First-principles data

r2SCAN+rVV10 gives HfCl4(ads) on clean Cu(100) (0.99 intact molecules per nm²) a surface deformation energy of 0.33 eV, an adsorbate deformation energy of 2.68 eV, an adsorbate-surface interaction energy E_int at the adsorbed geometry of -4.73 eV, a nonlocal correlation contribution to the adsorption energy (dispersion) of -0.69 eV, a change in vibrational zero-point energy (ZPE) due to adsorption of 0.01 eV and a highest-frequency harmonic mode of the adsorbate of 300 cm-1.
r2SCAN+rVV10 predicts that tetragonal (P42/nmc) Hf0.5Zr0.5O2 co-doped with Y on 6.25% and Gd on 6.25% of the cation sites, with compensating vacancies on 3.12% of the O sites (zero pressure, one Hf14Zr14Y2Gd2O62 SQS) (remark: not checked against measurements; the tetragonal cell is distorted, and is tetragonal only on average; nearer to cubic than to tetragonal) has a tr(ε∞)/3 of 4.82.
B3LYP-D4/C-PCM gives the aqueous cleavage of the Si-O bond of Si(OH)-O at a corner of the cube Si8O12, whose other corners bear H (a cluster model of SiO2) by HF with H3O⁺ (reactants plus 3 explicit H2O, preformed etchant complex conc. 1 M, associative mechanism) (remark: this method missed its lab check) a Gibbs free energy increase at 25 °C between the two points that define the ωB97M-V barrier of 86.6 kJ/mol.
r2SCAN+rVV10 predicts that AlEt3 adsorbed on bare CoSi2(111), ending in a Si-Co-Si trilayer (0.91 intact molecules per nm²) (remark: at best metastable, as a reacted form is lower in r2SCAN+rVV10) has a shortest bond from adsorbate Al to surface Co of 2.57 angstrom, a shortest bond from adsorbate Al to surface Si of 2.56 angstrom, a shortest bond from adsorbate C to surface Co of 2.17 angstrom, a largest change in Al–C bond distance upon adsorption of 0.319 angstrom and a largest change in C–H bond distance upon adsorption of 0.018 angstrom.